AgNb/amorphous SiO2 by r²SCAN (remark: a learned potential made the glass) -> Φ_m,eff 3.792 eV, vacuum work function of the electrode cleaved from the insulator 3.931 eV, work per unit area to separate the interface without relaxation 0.268 J/m2
crystalline NbTa/amorphous HfO2, with 7 O/nm² at the interface by r²SCAN (remark: a learned potential made the glass; this method failed its lab check) -> Φ_m,eff 4.231 eV
crystalline W3Ta on amorphous Al2O3 with 4.5 O/nm² between them by r²SCAN (remark: a learned potential made the glass; this method failed its lab check) -> Φ_m,eff 4.527 eV
Ta3Zn/amorphous ZrO2 by r²SCAN (remark: a learned potential made the glass; this method failed a lab check: effective work function on HfO₂) -> Φ_m,eff 3.996 eV
crystalline Pt3Ta/amorphous HfO2 by r²SCAN (remark: a learned potential made the glass; this method failed its lab check) -> Φ_m,eff 4.645 eV
largely disordered PbSc on amorphous Al2O3 with 4.5 O/nm² between them by r²SCAN (remark: a learned potential made the glass; this method failed its lab check) -> Φ_m,eff 3.913 eV
crystalline CdNb/amorphous Al2O3 by r²SCAN (remark: a learned potential made the glass; this method failed its lab check) -> Φ_m,eff 3.939 eV
Pt3Co/amorphous SiO2 by r²SCAN (remark: a learned potential made the glass) -> Φ_m,eff 5.075 eV, vacuum work function of the electrode cleaved from the insulator 5.374 eV, work per unit area to separate the interface without relaxation 0.373 J/m2
crystalline Ti3WN4/amorphous ZrO2, with 7 O/nm² at the interface by r²SCAN (remark: a learned potential made the glass; this method failed its lab check) -> Φ_m,eff 4.962 eV
Ta/amorphous SiO2 by r²SCAN (remark: a learned potential made the glass) -> Φ_m,eff 4.028 eV, vacuum work function of the electrode cleaved from the insulator 3.785 eV
largely disordered CdTi/amorphous HfO2, with 4.5 O/nm² at the interface by r²SCAN (remark: a learned potential made the glass; this method failed its lab check) -> Φ_m,eff 3.932 eV
largely disordered Ba3Ir/amorphous HfO2 by r²SCAN (remark: a learned potential made the glass; this method failed its lab check) -> Φ_m,eff 3.312 eV
crystalline Pt/amorphous HfO2 by r²SCAN (remark: a learned potential made the glass; this method failed its lab check) -> Φ_m,eff 5.347 eV
Ta3Pt/amorphous SiO2 by r²SCAN (remark: a learned potential made the glass) -> Φ_m,eff 4.293 eV, vacuum work function of the electrode cleaved from the insulator 4.224 eV
FeMo on amorphous Al2O3 by r²SCAN (remark: a learned potential made the glass; this method failed a lab check: effective work function on HfO₂) -> Φ_m,eff 4.175 eV
crystalline TiN on amorphous HfO2 with 2 O/nm² between them by r²SCAN (remark: a learned potential made the glass; this method failed its lab check) -> Φ_m,eff 4.366 eV
largely disordered AlTl/amorphous ZrO2 by r²SCAN (remark: a learned potential made the glass; this method failed its lab check) -> Φ_m,eff 3.410 eV
Ca3Cd/amorphous Al2O3 by r²SCAN (remark: a learned potential made the glass; this method failed a lab check: effective work function on HfO₂) -> Φ_m,eff 3.173 eV
crystalline V3Cu on amorphous HfO2 with 4.5 O/nm² between them by r²SCAN (remark: a learned potential made the glass; this method failed its lab check) -> Φ_m,eff 4.149 eV
largely disordered Zr3Lu/amorphous ZrO2, with 7 O/nm² at the interface by r²SCAN (remark: a learned potential made the glass; this method failed its lab check) -> Φ_m,eff 3.343 eV
largely disordered VZr/amorphous ZrO2 by r²SCAN (remark: a learned potential made the glass; this method failed its lab check) -> Φ_m,eff 3.808 eV
crystalline Zr3VN4/amorphous Al2O3, with 7 O/nm² at the interface by r²SCAN (remark: a learned potential made the glass; this method failed its lab check) -> Φ_m,eff 4.688 eV
largely disordered CrZr on amorphous Al2O3 with 7 O/nm² between them by r²SCAN (remark: a learned potential made the glass; this method failed its lab check) -> Φ_m,eff 3.609 eV
crystalline Cr3Ir/amorphous Al2O3, with 2 O/nm² at the interface by r²SCAN (remark: a learned potential made the glass; this method failed its lab check) -> Φ_m,eff 4.688 eV